Computed values

PET-OMat-S (machine-learned potential) run on Nb2PtPdSi2 (Pmn2_1), +3% (001) biaxial strain, out-of-plane dimension fixed finished: energy relative to the unstrained cell = 36.53 meV/atom, mean in-plane stress, positive in tension = 11.79 GPa
PET-MAD-S 1.6+D3(BJ) (machine-learned potential) run on Hf2TiS3Se3 (Cm), +0.75% (001) biaxial strain finished: energy relative to the unstrained cell = 1.082 meV/atom, mean in-plane stress, positive in tension = 1.058 GPa